{"formula": "(101) surface of α-cristobalite SiO₂ with 4.9 Q³ silanols/nm²", "case": "band of the O-H stretch of OH bonded to Hf (the higher in wavenumber of 2 such; one mode per cell) at the reacting site after the step Hf-O-H* + SiH3(NiPr2) → Hf-O-SiH3* + HNiPr2 (earlier: HfCl4 binds at O-H and loses Cl as HCl, then H2O replaces the grafted group's Cl with OH, releasing HCl (three times)), cell covering 1.6 square nanometres", "xc": "DFT (PBEsol)", "remark": "the product may have lower forms", "mean length of the stretching bonds [Å]": 0.969}
{"formula": "bare silicon (001) surface with a 2×1 reconstruction", "case": "band of the Ge-B stretch of BH2 bonded to two Ge (mixed with the skeletal bend at GeH bonded to B, Ge and two Si; the higher in wavenumber of 2 such; one mode per cell) at the reacting site after the step BH3(g) → BH2* + H* (at the two atoms of one dimer (bare Ge and bare Ge)), cell covering 2.4 square nanometres", "xc": "DFT (PBEsol)", "remark": "the product may have lower forms", "mean length of the stretching bonds [Å]": 1.978}